formula & symmetry & case & theory & result \\
\hline
cadmium zinc oxide (CdZn5O6) & P31m & on the lattice of MgZn5O6 & HSE06 & calculated minimum direct band gap 2.199 eV \\
Mg5ZnO6 & P4/mmm & at 6 GPa & rigid-ion Morse (force field) & cell volume per atom 9 Å^3/atom \\
BaTiAs2O8 & P-3 & - & HSE06 & cell volume per atom 15 Å^3/atom \\
ScZrSi2Bi2 & P4mm & - & SG4 & lowest optical-branch frequency at the BZ center (negative for an imaginary mode) 81.96 cm-1 \\